Calculated properties

MACE-MPA-0 (machine-learned potential) gives BaScSiF (P4/nmm) (+1.5% biaxial strain in the (100) plane, other dimensions held) an energy relative to the unstrained cell of 3.416 meV/atom and a mean in-plane stress, positive in tension of 1.382 GPa.
PET-OMat-S (machine-learned potential) predicts that rhombohedral Cd<sub>2</sub>Ir<sub>3</sub>Zr<sub>2</sub> (#166) (+2.4% uniaxial strain along [1-100], other dimensions held) has an energy relative to the unstrained cell of 6.962 meV/atom and a uniaxial stress, positive in tension of 4.662 GPa.
r2SCAN+D3(BJ) gives monoclinic ZrHfS<sub>4</sub> (#10) (-0.8% biaxial strain in the (001) plane) an energy relative to the unstrained cell of 1.013 meV/atom and a mean in-plane stress, positive in tension of -0.815 GPa.
DFT (r2SCAN) gives MgO (Fm-3m) (+1.5% uniaxial strain along [111]) an energy relative to the unstrained cell of 2.209 meV/atom and a uniaxial stress, positive in tension of 5.450 GPa.
MACE-MPA-0 (machine-learned potential) gives hexagonal Sc<sub>2</sub>GeTe (#194) (+3.6% uniaxial strain along [11-20], other dimensions held) an energy relative to the unstrained cell of 9.906 meV/atom and a uniaxial stress, positive in tension of 3.675 GPa.
DFT (r2SCAN) gives Ba2MnTeO6 (Fm-3m) (+1.5% biaxial strain in the (001) plane, other dimensions held) (remark: not the ground state; doubtful: two programs disagree under PBEsol) an energy relative to the unstrained cell of 5.361 meV/atom.
MACE-MPA-0 (machine-learned potential) predicts that monoclinic AuGeAs<sub>2</sub> (#12) (+2% biaxial strain in the (100) plane) has an energy relative to the unstrained cell of 6.674 meV/atom and a mean in-plane stress, positive in tension of 2.429 GPa.
rMS-RPBEl predicts that rhombohedral zinc silicon nitride (#166) (+0.5% uniaxial strain along [11-20]) has an energy relative to the unstrained cell of 0.283 meV/atom and a uniaxial stress, positive in tension of 1.996 GPa.
DFT (r2SCAN) gives orthorhombic Ge<sub>2</sub>Si (#44) (-1.5% uniaxial strain along [001]) an energy relative to the unstrained cell of 1.848 meV/atom and a uniaxial stress, positive in tension of -1.709 GPa.
Tersoff (force field) gives SiO2 (C2) (+1.5% uniaxial strain along [100]) an energy relative to the unstrained cell of 0.985 meV/atom and a uniaxial stress, positive in tension of 1.132 GPa.
DFT-PBEsol gives monoclinic NaK<sub>2</sub>H<sub>2</sub>F (#8) (-2.4% biaxial strain in the (001) plane) an energy relative to the unstrained cell of 3.301 meV/atom and a mean in-plane stress, positive in tension of -1.256 GPa.
PET-OMAD-S (machine-learned potential) predicts that Sr2Ga2Al2TeS7 (Cm) (+2.4% uniaxial strain along [100]) has an energy relative to the unstrained cell of 1.938 meV/atom and a uniaxial stress, positive in tension of 1.060 GPa.
MACE-MPA-0 (machine-learned potential) predicts that rhombohedral GaAl<sub>3</sub>P<sub>2</sub>Bi<sub>2</sub> (#160) (+1.5% biaxial strain in the (0001) plane, other dimensions held) has an energy relative to the unstrained cell of 4.485 meV/atom and a mean in-plane stress, positive in tension of 1.769 GPa.
DFT-PBEsol predicts that tetragonal ZnCuAgSiSe<sub>4</sub> (#82) (+1% biaxial strain in the (100) plane) has an energy relative to the unstrained cell of 0.952 meV/atom and a mean in-plane stress, positive in tension of 0.686 GPa.
DFT-PBEsol gives tetragonal silver indium telluride (#121) (-0.5% biaxial strain in the (110) plane) an energy relative to the unstrained cell of 0.250 meV/atom and a mean in-plane stress, positive in tension of -0.246 GPa.
DFT (r2SCAN) gives monoclinic AgKCsSb (#11) (-2.4% biaxial strain in the (001) plane) an energy relative to the unstrained cell of 2.320 meV/atom and a mean in-plane stress, positive in tension of -0.403 GPa.
DFT (r2SCAN) gives tetragonal platinum(II) sulfide (+2.25% shear strain between [110] and [001]) an energy relative to the unstrained cell of 0.856 meV/atom and a shear stress of 0.653 GPa.
GFN1-xTB (tight binding) predicts that tetragonal SnGe<sub>2</sub>Si<sub>5</sub> (#111) (-1% uniaxial strain along [001]) has an energy relative to the unstrained cell of 0.500 meV/atom and a uniaxial stress, positive in tension of -0.686 GPa.
DFT-PBEsol gives Sc3NiCu2 (Cmmm) (-3% biaxial strain in the (001) plane) (remark: doubtful) an energy relative to the unstrained cell of 13.66 meV/atom.
DFT (LDA) predicts that tetragonal niobium arsenide (#109) (+3.6% shear strain between [100] and [001]) has an energy relative to the unstrained cell of 5.794 meV/atom and a shear stress of 3.339 GPa.
DFT (r2SCAN) gives tetragonal barium orthogermanate (#139) (+1% uniaxial strain along [001]) an energy relative to the unstrained cell of 0.597 meV/atom and a uniaxial stress, positive in tension of 1.267 GPa.
MACE-MPA-0 (machine-learned potential) gives orthorhombic Rh<sub>5</sub>Ta<sub>3</sub> (#65) (-0.8% biaxial strain in the (001) plane) an energy relative to the unstrained cell of 1.718 meV/atom and a mean in-plane stress, positive in tension of -2.257 GPa.
PET-OMAD-S (machine-learned potential) gives tetragonal Sc<sub>4</sub>SiSe<sub>3</sub> (#139) (+2% uniaxial strain along [100]) an energy relative to the unstrained cell of 4.647 meV/atom and a uniaxial stress, positive in tension of 3.636 GPa.
DFT-PBEsol predicts that CsInBr3 (Imm2) (-4.5% biaxial strain in the (001) plane) has an energy relative to the unstrained cell of 12.62 meV/atom and a mean in-plane stress, positive in tension of -1.187 GPa.
CHGNet 0.3.0 (machine-learned potential) gives tetragonal Ga<sub>2</sub>NiFe<sub>5</sub> (#139) (-3% biaxial strain in the (100) plane) an energy relative to the unstrained cell of 13.44 meV/atom and a mean in-plane stress, positive in tension of -6.102 GPa.
DFT (r2SCAN) gives Ra2LaSbO6 (R-3) (+1.5% uniaxial strain along [11-20]) (remark: doubtful: the reference from which the result counts may be unsound) an energy relative to the unstrained cell of 1.198 meV/atom.
DFT (LDA) predicts that orthorhombic Zn<sub>2</sub>Mg<sub>2</sub>STe<sub>3</sub> (#25) (+3% uniaxial strain along [100], other dimensions held) has an energy relative to the unstrained cell of 5.666 meV/atom and a uniaxial stress, positive in tension of 2.160 GPa.
PET-MAD-S 1.6 (machine-learned potential) gives cubic boron nitride (+2% uniaxial strain along [001], other dimensions held) an energy relative to the unstrained cell of 5.313 meV/atom and a uniaxial stress, positive in tension of 14.41 GPa.
PBEsol+U gives Li5CuO4 (C2/m) (-0.5% biaxial strain in the (100) plane) an energy relative to the unstrained cell of 0.221 meV/atom and a mean in-plane stress, positive in tension of -0.740 GPa.
r2SCAN+D3(BJ) gives Cu2ZnSnSe4 (I-42m) (+2% biaxial strain in the (110) plane) an energy relative to the unstrained cell of 6.599 meV/atom and a mean in-plane stress, positive in tension of 2.312 GPa.
optB88-vdW gives tetragonal Al<sub>2</sub>PtNb (#123) (+1.5% uniaxial strain along [001]) (remark: doubtful) an energy relative to the unstrained cell of 0.635 meV/atom.
DFT-PBEsol gives chalcopyrite-type CuPN<sub>2</sub> (+1.5% uniaxial strain along [110]) an energy relative to the unstrained cell of 1.707 meV/atom and a uniaxial stress, positive in tension of 3.972 GPa.